At the r²SCAN level, the (100) surface of Sc3AsTe3 in I4132 shows an ionization potential of 4.95 eV. According to r²SCAN, the (01-11) surface of Th2(CN2)N2 in P-3m1 has an ionization potential of 4.34 eV.